HSE06-D3(BJ) on r2SCAN+rVV10 geometries run on untwisted (0°) bilayer of MgCl₂ atop HfS₂ under in-plane interlayer translation from AbC AbC to AbC BcA, sites lettered from the bottom, anions in capitals, strained to a common lattice (remark: not checked against measurements) finished: change in electrostatic potential difference across the slab (vacuum above minus vacuum below) = -26.1 mV, magnitude of ΔP_2D/2 on switching (out-of-plane dipole per unit area) = 0.115 pC/m